1. orthorhombic LaY3 (Cmmm): r2SCAN volume 34 Å³/atom